## Ra<sub>2</sub>ZnSeO<sub>6</sub> in Fm-3m
PET-MAD-S 1.6 (machine-learned potential) results
remark: doubtful: the cell is unstable against strain in DFT
longitudinal speed of sound in a polycrystal: 5.146 km/s
transverse speed of sound in a polycrystal: 2.857 km/s
elastic Debye temperature: 402.1 K

## In4BiN3 in P-43m
PBEsol results
longitudinal speed of sound in a polycrystal: 3.834 km/s
transverse speed of sound in a polycrystal: 1.424 km/s
elastic Debye temperature: 177.8 K

## Ti<sub>2</sub>Rh<sub>4</sub>SiGe in Cmmm
PBEsol results
remark: doubtful: it relaxed to a cell whose proportions differ from the given one's by over 8%
longitudinal speed of sound in a polycrystal: 6.000 km/s
transverse speed of sound in a polycrystal: 2.836 km/s
elastic Debye temperature: 397.7 K

## BeCd3Te3Se in R3m
PBEsol results
longitudinal speed of sound in a polycrystal: 3.543 km/s
transverse speed of sound in a polycrystal: 1.784 km/s
elastic Debye temperature: 193.5 K

## Ca<sub>6</sub>Mg<sub>2</sub>C in Fm-3m
PET-OMAD-S (machine-learned potential) results
longitudinal speed of sound in a polycrystal: 4.836 km/s
transverse speed of sound in a polycrystal: 2.775 km/s
elastic Debye temperature: 292.4 K

## CsRbLi3I5 in Cm
r2SCAN results
longitudinal speed of sound in a polycrystal: 2.356 km/s
transverse speed of sound in a polycrystal: 1.312 km/s
elastic Debye temperature: 129.1 K

## AuIn2 in Fm-3m
PET-OMAD-S (machine-learned potential) results
longitudinal speed of sound in a polycrystal: 2.946 km/s
transverse speed of sound in a polycrystal: 1.226 km/s
elastic Debye temperature: 144.6 K
observed: Debye temperature 187 K (CaF2 type, calorimetric, from 1.4-4.2 K heat capacity, low-temperature calorimetry)

## Co<sub>3</sub>PdMn<sub>4</sub> in Im-3m
PET-OMat-S (machine-learned potential) results
longitudinal speed of sound in a polycrystal: 6.033 km/s
transverse speed of sound in a polycrystal: 3.046 km/s
elastic Debye temperature: 437.5 K

## Y<sub>2</sub>ZnAl in P4/mmm
PBEsol results
longitudinal speed of sound in a polycrystal: 4.941 km/s
transverse speed of sound in a polycrystal: 2.860 km/s
elastic Debye temperature: 335.9 K

## CrPb<sub>4</sub> in Im-3m
MACE-MPA-0 (machine-learned potential) results
remark: not the ground state
longitudinal speed of sound in a polycrystal: 2.184 km/s
transverse speed of sound in a polycrystal: 1.076 km/s
elastic Debye temperature: 115.3 K

## La<sub>2</sub>AgCu in Fm-3m
MACE-MPA-0 (machine-learned potential) results
longitudinal speed of sound in a polycrystal: 3.144 km/s
transverse speed of sound in a polycrystal: 1.482 km/s
elastic Debye temperature: 166.7 K

## K2LaRuO6 in Fm-3m
PET-OMAD-S (machine-learned potential) results
longitudinal speed of sound in a polycrystal: 5.532 km/s
transverse speed of sound in a polycrystal: 2.242 km/s
elastic Debye temperature: 304.1 K